We ran r²SCAN+rVV10 on the band of the twist of CH2 bonded to two C (mixed with the bend of CH bonded to two C and Ir; wag of CH2 bonded to two C; 5 modes per cell) at the reacting site after the step O-H* + Ir(EtCp)(cod) → O-Ir(cod)* + EtCpH (cod = 1,5-cyclooctadiene) on hydroxylated α-cristobalite SiO2(101) (single silanols, 4.9 OH/nm²) (supercell cross-section 1.6 nm²) (remark: such values missed their lab check in r2SCAN+rVV10; the product may have lower forms) and found that its harmonic wavenumber of the band's lowest mode is 1176 cm-1, its harmonic wavenumber of the band's highest mode is 1259 cm-1, its harmonic wavenumber (as seen by a field normal to the surface) is 1203 cm-1 and its harmonic wavenumber (as seen by a field parallel to the surface) is 1218 cm-1.